Within r2SCAN, Mg2RuB6 (Pbam) is found to have a wavelength (dip in reflectance) of 610 nm and a reflectance (dip in reflectance) of 36 %.